Computed values

Task: estimate the PBEsol result for the band of the bend of OH bonded to Mg and Si (mixed with the motion of the slab's own bonds; one mode per cell) at the reacting site after the step Mg-O-H* + Hf(NMe2)4 → Mg-O-Hf(NMe2)3* + HNMe2 (earlier: MgCp2 binds at O-H and loses Cp as CpH, then H2O replaces the grafted group's Cp with OH, releasing CpH) on (101) surface of α-cristobalite SiO2 with 4.9 Q³ silanols/nm² (1.6 nm² cell) (remark: not checked against measurements; the product may have lower forms).
Answer: infrared band strength per cell for out-of-plane polarisation 43 km/mol